Relaxed structures from a DFT study of O on C's site at the perfect 60° dislocation in C (Fd-3m)

They can include metastable forms and reference structures, such as a clean host or a free molecule. Learned potentials proposed many of the starting structures, and made any amorphous part.

The defect in the dipole's cell (C575O, charge -1, net moment 1 μB), relaxed in r2SCAN:
576
Lattice="12.0139 -12.4428 -0.6618 14.2418 12.4428 0.4701 0 0 10.0687" pbc="T T T"
C 15.684 -0.219 -0.073
C 17.049 0.364 -0.097
C 12.984 -10.642 0.028
C 14.512 -10.134 0.045
C 10.176 -2.405 0.028
C 14.496 -2.332 0.015
C 11.552 -1.851 -0.012
C 15.925 -1.773 0.016
C 10.152 -10.103 0.064
C 10.253 -8.563 0.101
C 14.617 -8.581 0.077
C 11.712 -8.05 0.083
C 16.135 -8.084 0.108
C 11.746 -6.507 0.092
C 16.153 -6.497 0.113
C 8.884 -6.016 0.149
C 13.197 -5.983 0.081
C 8.871 -4.514 0.132
C 13.164 -4.428 0.063
C 17.618 -4.345 0.133
C 10.267 -3.953 0.081
C 14.605 -3.892 0.061
C 7.422 -2.127 0.141
C 7.45 -6.503 0.222
C 17.645 -5.962 0.152
C 19.121 -3.759 0.179
C 19.064 -2.112 0.162
C 7.205 -0.687 0.197
C 6.018 -4.053 0.326
C 20.851 -1.654 0.336
C 4.586 -4.483 0.392
C 6.043 -2.595 0.359
C 25.515 -0.262 0.438
C 21.239 -0.131 0.438
C 3.334 -1.871 0.523
C 22.739 0.299 0.47
C 3.575 -0.317 0.633
C 0.77 0.253 0.64
C 22.936 1.855 0.552
C 5.085 0.115 0.696
C 20.222 2.547 0.711
C 20.24 4.011 0.741
C 21.673 4.452 0.674
C 5.443 1.66 0.756
C 18.809 6.471 0.84
C 18.878 2.014 0.912
C 7.199 2.15 0.904
C 7.139 3.779 0.883
C 8.641 4.358 0.93
C 17.393 4.476 0.919
C 8.614 5.972 0.913
C 17.378 5.985 0.907
C 10.329 1.781 1.042
C 11.756 2.334 1.042
C 16.081 2.392 1.026
C 11.651 3.893 1
C 15.99 3.934 0.975
C 13.092 4.423 0.997
C 13.062 5.977 0.983
C 10.108 6.5 0.955
C 14.516 6.496 0.973
C 14.553 8.04 0.985
C 10.129 8.084 0.964
C 16.013 8.549 0.967
C 11.651 8.577 0.996
C 11.765 10.128 1.032
C 16.118 10.092 1.008
C 13.292 10.634 1.047
C 9.231 -0.342 1.144
C 10.582 0.222 1.129
C 19.142 0.6 1.14
C 14.701 1.843 1.066
C 13.716 -1.821 1.249
C 13.515 -0.261 1.174
C 17.927 -0.13 1.235
C 14.909 0.285 1.156
C 10.821 -10.629 1.301
C 12.307 -10.116 1.299
C 12.415 -8.569 1.331
C 13.901 -8.055 1.336
C 13.931 -6.499 1.343
C 10.999 -4.455 1.339
C 15.371 -4.403 1.338
C 12.415 -3.917 1.313
C 12.311 -2.362 1.266
C 16.741 -2.276 1.319
C 9.445 -1.923 1.284
C 9.563 -8.038 1.381
C 9.594 -6.519 1.392
C 18.394 -6.496 1.437
C 11.026 -5.994 1.357
C 15.406 -5.977 1.357
C 8.166 -4.056 1.418
C 16.838 -3.847 1.36
C 8.13 -2.589 1.359
C 18.22 -1.668 1.351
C 6.731 -6.012 1.521
C 6.737 -4.536 1.533
C 19.879 -4.305 1.476
C 21.416 -3.817 1.554
C 21.509 -2.247 1.594
C 23.108 -1.776 1.642
C 3.894 -3.949 1.689
C 3.963 -2.431 1.74
C 5.365 -2.018 1.702
C 23.368 -0.233 1.706
C 24.867 0.265 1.718
C 20.548 0.498 1.659
C 22.29 2.408 1.85
C 7.131 -0.627 1.897
C 5.664 -0.501 1.935
C 1.428 -0.276 1.89
C 2.948 0.224 1.913
C 20.871 1.985 1.888
C 22.365 3.926 1.894
C 3.18 1.768 1.964
C 4.773 2.24 2.011
C 4.853 3.817 2.041
C 19.525 4.498 2.05
C 6.382 4.315 2.109
C 19.527 5.978 2.061
C 7.865 6.505 2.146
C 8.034 1.681 2.226
C 18.165 2.483 2.216
C 9.417 3.854 2.218
C 18.109 3.991 2.167
C 10.885 4.404 2.24
C 15.257 4.443 2.235
C 10.853 5.977 2.226
C 15.233 5.982 2.221
C 12.331 6.494 2.24
C 16.665 6.502 2.184
C 16.698 8.021 2.2
C 8.338 0.148 2.301
C 12.533 1.818 2.325
C 16.83 1.89 2.293
C 9.515 2.284 2.258
C 13.939 2.355 2.306
C 13.838 3.91 2.261
C 12.365 8.05 2.252
C 13.854 8.561 2.256
C 13.969 10.108 2.293
C 15.458 10.619 2.292
C 11.344 -0.289 2.42
C 12.732 0.256 2.403
C 17.092 0.337 2.442
C 12.984 -10.641 2.546
C 10.178 -2.407 2.55
C 14.495 -2.336 2.533
C 11.553 -1.852 2.509
C 15.926 -1.782 2.536
C 15.703 -0.228 2.459
C 10.153 -10.103 2.58
C 14.509 -10.133 2.562
C 10.253 -8.562 2.618
C 14.616 -8.581 2.594
C 11.712 -8.05 2.6
C 16.134 -8.084 2.625
C 11.745 -6.507 2.609
C 16.152 -6.499 2.63
C 13.197 -5.984 2.598
C 13.163 -4.429 2.58
C 10.268 -3.955 2.603
C 14.603 -3.896 2.578
C 7.385 -2.047 2.571
C 7.45 -6.505 2.741
C 8.886 -6.02 2.674
C 17.643 -5.966 2.67
C 8.873 -4.521 2.659
C 17.615 -4.355 2.651
C 19.118 -3.772 2.699
C 19.05 -2.149 2.676
C 6.021 -4.032 2.838
C 20.824 -1.661 2.844
C 4.588 -4.47 2.907
C 6.041 -2.557 2.861
C 21.135 -0.122 2.91
C 3.342 -1.872 3.047
C 25.522 -0.262 2.959
C 22.692 0.311 2.961
C 22.935 1.859 3.066
C 3.601 -0.323 3.166
C 5.186 0.116 3.233
C 0.769 0.253 3.16
C 20.223 2.536 3.236
C 21.673 4.45 3.192
C 5.476 1.661 3.278
C 20.238 4.009 3.259
C 7.195 2.143 3.422
C 7.141 3.778 3.404
C 8.641 4.358 3.448
C 17.383 4.504 3.428
C 8.615 5.971 3.431
C 17.373 6.002 3.419
C 18.809 6.484 3.355
C 18.873 2.027 3.509
C 16.072 2.395 3.534
C 11.647 3.892 3.516
C 15.985 3.942 3.487
C 13.09 4.423 3.513
C 13.061 5.977 3.5
C 10.108 6.499 3.473
C 14.515 6.497 3.489
C 14.553 8.04 3.503
C 10.13 8.081 3.482
C 16.014 8.549 3.485
C 11.652 8.575 3.515
C 16.121 10.092 3.53
C 10.534 0.221 3.633
C 10.317 1.778 3.555
C 14.693 1.844 3.577
C 11.75 2.331 3.557
C 11.769 10.125 3.552
C 13.295 10.632 3.567
C 9.141 -0.363 3.652
C 13.506 -0.261 3.684
C 14.893 0.281 3.666
C 10.817 -10.629 3.818
C 12.306 -10.117 3.817
C 12.414 -8.57 3.849
C 12.415 -3.919 3.831
C 12.31 -2.364 3.782
C 16.73 -2.287 3.836
C 9.425 -1.909 3.792
C 13.712 -1.824 3.764
C 17.904 -0.156 3.784
C 13.901 -8.057 3.853
C 9.565 -8.039 3.899
C 9.596 -6.523 3.91
C 13.93 -6.5 3.86
C 11.026 -5.996 3.875
C 15.405 -5.979 3.874
C 11 -4.456 3.857
C 15.368 -4.407 3.856
C 8.147 -4.018 3.92
C 16.835 -3.854 3.879
C 8.093 -2.504 3.86
C 18.211 -1.685 3.868
C 18.394 -6.497 3.955
C 6.732 -6.004 4.034
C 6.734 -4.525 4.045
C 19.878 -4.309 3.994
C 21.414 -3.818 4.068
C 21.502 -2.246 4.105
C 3.901 -3.944 4.208
C 5.41 -2.009 4.228
C 23.1 -1.775 4.152
C 23.34 -0.232 4.208
C 24.856 0.266 4.227
C 20.608 0.487 4.184
C 19.125 0.609 4.184
C 3.984 -2.423 4.262
C 1.426 -0.275 4.403
C 2.939 0.224 4.423
C 20.895 2 4.402
C 22.302 2.414 4.367
C 22.369 3.93 4.412
C 5.761 -0.535 4.515
C 3.179 1.768 4.475
C 4.774 2.243 4.525
C 4.852 3.818 4.557
C 6.382 4.316 4.626
C 19.521 4.515 4.561
C 19.527 5.99 4.575
C 18.125 2.573 4.717
C 9.415 3.85 4.736
C 18.088 4.041 4.668
C 15.253 4.447 4.749
C 10.852 5.975 4.744
C 15.231 5.985 4.737
C 7.865 6.503 4.664
C 16.664 6.509 4.702
C 16.701 8.026 4.719
C 8.033 1.659 4.755
C 12.527 1.819 4.838
C 16.802 1.914 4.797
C 9.513 2.276 4.776
C 13.932 2.358 4.819
C 13.834 3.912 4.777
C 10.884 4.402 4.758
C 12.33 6.493 4.758
C 12.364 8.049 4.77
C 13.853 8.56 4.774
C 13.968 10.107 4.811
C 15.455 10.618 4.809
C 11.336 -0.29 4.928
C 8.39 0.105 4.89
C 12.722 0.256 4.909
C 17.011 0.334 4.936
C 14.488 -2.339 5.049
C 11.549 -1.852 5.021
C 15.913 -1.784 5.048
C 15.653 -0.227 4.954
C 12.985 -10.642 5.063
C 10.151 -10.104 5.1
C 14.512 -10.135 5.08
C 10.252 -8.564 5.136
C 14.617 -8.582 5.111
C 11.711 -8.051 5.118
C 16.135 -8.085 5.143
C 11.744 -6.508 5.126
C 16.152 -6.5 5.148
C 13.196 -5.985 5.116
C 13.161 -4.431 5.098
C 10.267 -3.953 5.115
C 14.6 -3.897 5.096
C 10.175 -2.406 5.062
C 8.884 -6.015 5.183
C 17.643 -5.967 5.188
C 8.871 -4.513 5.166
C 17.614 -4.355 5.169
C 19.117 -3.772 5.218
C 7.422 -2.126 5.176
C 19.047 -2.149 5.193
C 7.205 -0.686 5.232
C 7.451 -6.498 5.256
C 4.586 -4.478 5.428
C 6.018 -4.05 5.361
C 6.043 -2.594 5.394
C 20.833 -1.661 5.358
C 21.183 -0.124 5.427
C 25.513 -0.262 5.473
C 22.7 0.307 5.483
C 3.335 -1.871 5.558
C 22.933 1.856 5.585
C 3.576 -0.317 5.668
C 5.085 0.115 5.731
C 0.77 0.253 5.676
C 20.215 2.574 5.736
C 21.674 4.459 5.706
C 5.443 1.66 5.79
C 20.239 4.031 5.77
C 19.038 0.673 5.898
C 7.199 2.15 5.939
C 18.828 2.117 5.933
C 7.139 3.778 5.918
C 17.376 4.511 5.949
C 8.614 5.971 5.949
C 17.369 6.005 5.942
C 18.807 6.479 5.875
C 16.057 2.402 6.047
C 11.649 3.894 6.034
C 15.978 3.947 6.004
C 8.64 4.358 5.965
C 13.09 4.425 6.031
C 13.061 5.977 6.018
C 10.107 6.5 5.99
C 14.514 6.498 6.007
C 14.553 8.04 6.02
C 10.128 8.083 6
C 16.012 8.55 6.002
C 11.65 8.576 6.031
C 16.118 10.092 6.044
C 10.327 1.781 6.076
C 14.681 1.848 6.091
C 11.753 2.335 6.075
C 11.762 10.128 6.068
C 13.291 10.633 6.083
C 9.23 -0.342 6.179
C 13.491 -0.261 6.2
C 17.834 -0.108 6.224
C 10.58 0.222 6.162
C 14.872 0.285 6.176
C 10.816 -10.629 6.335
C 12.305 -10.117 6.334
C 12.412 -3.919 6.348
C 12.305 -2.364 6.299
C 9.445 -1.923 6.318
C 13.706 -1.824 6.281
C 12.413 -8.569 6.366
C 13.901 -8.056 6.37
C 9.559 -8.041 6.415
C 9.592 -6.521 6.427
C 13.93 -6.499 6.378
C 11.024 -5.996 6.392
C 15.406 -5.977 6.392
C 10.997 -4.457 6.374
C 15.369 -4.404 6.374
C 16.836 -3.847 6.395
C 8.129 -2.589 6.394
C 16.729 -2.275 6.35
C 18.21 -1.654 6.372
C 18.394 -6.496 6.473
C 19.876 -4.306 6.513
C 8.166 -4.056 6.453
C 6.73 -6.012 6.556
C 6.737 -4.535 6.568
C 21.411 -3.815 6.587
C 21.493 -2.24 6.627
C 20.505 0.514 6.639
C 3.893 -3.949 6.726
C 5.366 -2.018 6.737
C 23.096 -1.773 6.673
C 23.338 -0.232 6.728
C 24.854 0.266 6.745
C 3.963 -2.43 6.775
C 7.131 -0.627 6.933
C 1.428 -0.276 6.925
C 2.948 0.224 6.948
C 20.847 1.984 6.906
C 22.278 2.403 6.878
C 22.358 3.923 6.927
C 5.664 -0.501 6.971
C 3.18 1.768 6.998
C 4.774 2.239 7.046
C 4.853 3.817 7.076
C 6.382 4.314 7.144
C 19.521 4.503 7.082
C 19.526 5.982 7.097
C 18.125 2.539 7.211
C 18.092 4.023 7.184
C 7.864 6.504 7.182
C 16.663 6.506 7.223
C 16.698 8.022 7.239
C 8.338 0.148 7.337
C 8.034 1.681 7.261
C 16.792 1.915 7.306
C 9.515 2.284 7.293
C 13.932 2.358 7.34
C 9.417 3.854 7.253
C 13.834 3.912 7.297
C 10.885 4.404 7.276
C 15.252 4.447 7.27
C 10.852 5.977 7.262
C 15.231 5.984 7.257
C 12.33 6.494 7.276
C 12.364 8.05 7.287
C 13.853 8.56 7.292
C 13.968 10.108 7.328
C 15.458 10.618 7.328
C 12.726 0.257 7.437
C 17 0.354 7.423
C 12.528 1.819 7.359
C 11.551 -1.852 7.544
C 11.34 -0.289 7.456
C 15.647 -0.221 7.455
C 12.983 -10.641 7.58
C 10.145 -10.104 7.612
C 14.509 -10.133 7.597
C 14.616 -8.58 7.628
C 11.71 -8.051 7.634
C 11.744 -6.508 7.643
C 13.196 -5.984 7.633
C 13.162 -4.43 7.615
C 10.267 -3.956 7.638
C 14.602 -3.894 7.612
C 10.177 -2.408 7.585
C 14.489 -2.336 7.566
C 7.385 -2.048 7.606
C 15.913 -1.775 7.561
C 10.249 -8.564 7.652
C 16.135 -8.083 7.66
C 16.153 -6.497 7.665
C 8.883 -6.024 7.709
C 17.644 -5.963 7.705
C 8.871 -4.523 7.694
C 17.616 -4.347 7.686
C 19.116 -3.763 7.734
C 19.06 -2.121 7.712
C 7.445 -6.512 7.775
C 4.588 -4.473 7.943
C 6.021 -4.033 7.873
C 6.041 -2.557 7.896
C 20.796 -1.654 7.879
C 25.514 -0.262 7.988
C 21.081 -0.119 7.961
C 22.677 0.311 7.988
C 3.342 -1.872 8.082
C 22.921 1.857 8.099
C 3.601 -0.324 8.201
C 0.766 0.253 8.191
C 21.666 4.439 8.225
C 5.186 0.116 8.268
C 5.476 1.661 8.313
C 20.205 2.504 8.256
C 20.229 3.991 8.292
C 18.814 2.048 8.433
C 7.141 3.778 8.438
C 18.81 6.48 8.392
O 18.89 0.668 8.45
C 7.195 2.143 8.457
C 15.984 3.942 8.524
C 8.641 4.358 8.483
C 13.091 4.423 8.55
C 17.385 4.495 8.469
C 8.614 5.972 8.466
C 13.061 5.977 8.536
C 17.375 5.997 8.46
C 10.107 6.5 8.507
C 14.515 6.496 8.526
C 14.553 8.04 8.538
C 10.128 8.084 8.516
C 16.014 8.548 8.521
C 11.65 8.577 8.548
C 10.318 1.778 8.592
C 14.691 1.847 8.612
C 11.751 2.331 8.594
C 16.066 2.401 8.57
C 11.648 3.892 8.552
C 11.764 10.128 8.583
C 16.121 10.091 8.565
C 13.291 10.633 8.598
C 9.142 -0.363 8.688
C 13.508 -0.259 8.721
C 17.779 -0.071 8.718
C 10.535 0.221 8.669
C 14.892 0.287 8.698
C 12.304 -10.117 8.85
C 12.311 -2.362 8.817
C 9.425 -1.909 8.827
C 13.713 -1.821 8.8
C 10.814 -10.629 8.85
C 12.413 -8.569 8.882
C 13.901 -8.055 8.887
C 9.563 -8.04 8.933
C 9.595 -6.525 8.945
C 13.931 -6.497 8.895
C 11.026 -5.996 8.909
C 15.408 -5.974 8.909
C 11 -4.457 8.891
C 15.372 -4.398 8.89
C 12.416 -3.918 8.865
C 16.842 -3.838 8.912
C 8.093 -2.505 8.895
C 16.736 -2.258 8.866
C 18.226 -1.624 8.89
C 18.394 -6.494 8.989
C 19.878 -4.303 9.028
C 8.147 -4.02 8.955
C 6.73 -6.01 9.069
C 6.733 -4.529 9.08
C 21.413 -3.813 9.102
C 21.497 -2.239 9.142
C 3.901 -3.946 9.243
C 23.099 -1.773 9.184
C 23.342 -0.233 9.241
C 3.984 -2.425 9.297
C 5.41 -2.01 9.263
C 24.855 0.266 9.256
C 20.765 0.507 9.309
C 1.424 -0.275 9.435
C 20.867 1.969 9.449
C 22.291 2.415 9.402
C 22.366 3.924 9.447
C 5.761 -0.535 9.549
C 2.938 0.224 9.456
C 3.178 1.769 9.509
C 4.774 2.243 9.559
C 4.853 3.819 9.591
C 19.524 4.495 9.598
C 19.527 5.977 9.61
C 18.152 2.494 9.744
C 18.107 3.994 9.704
C 6.382 4.317 9.66
C 7.865 6.506 9.698
C 16.668 6.5 9.74
C 8.034 1.659 9.789
C 16.812 1.904 9.839
C 9.514 2.275 9.811
C 9.415 3.85 9.771
C 13.839 3.91 9.815
C 10.884 4.402 9.793
C 15.258 4.443 9.789
C 10.852 5.976 9.778
C 15.234 5.981 9.775
C 12.33 6.494 9.793
C 12.363 8.05 9.804
C 16.702 8.022 9.756
C 13.852 8.56 9.808
C 13.966 10.108 9.844
C 15.454 10.619 9.843
C 8.391 0.105 9.925
C 12.732 0.257 9.948
C 12.533 1.818 9.876
C 13.939 2.356 9.859
C 11.342 -0.29 9.966
